ScAg₂O₄ (space group I4₁/a), +2% biaxial strain in (001), no Poisson relaxation by r2SCAN (remark: doubtful: the average over energy may be far from the value at the Fermi level itself, and can even change the other way) -> density of states within about 0.4 eV of the Fermi energy 0.517 states/eV per atom